Formula  System  Theory  Remark  Result
solid Mg(C9H15BN)2 (C9H15BN has SMILES CC1=CB(N(C)C)C=C(C)[CH-]1)  crystal of discrete molecules packed in P21/c, 2 f.u. in the primitive cell  rev-vdW-DF2  -  ρ 1.107 g/cm3; unit-cell length along the unique axis 10.700 Å; lowest optic mode frequency at the Brillouin-zone centre 29 cm-1
hydroxylated α-Al2O3 (0001) with a bridging OH density of 15.3 nm⁻²  reaction O-H* + O-Ga(OH)2* → (O)2Ga(OH)* + H2O (condensation; following O-H* + GaMe3 → O-GaMe2* + CH4 and then O-GaMe2* + H2O → O-GaMe(OH)* + CH4 and then O-GaMe(OH)* + H2O → O-Ga(OH)2* + CH4; the grafted Ga is bonded to one O and one OH of the surface), 1.37 nm² surface cell  rev-vdW-DF2//r2SCAN+rVV10  not checked against measurements; the path ends above the lowest product, and the step's own rise may be far lower  overall kinetic barrier (largest E_later − E_earlier over all pairs of states, counting desorption) 1.12 eV